Ru2NiAl3(110) surface (P4/mmm), 4.2 Å film by HSE (remark: doubtful: it includes the strain energy of another functional's geometry) -> surface energy 2.44 J/m2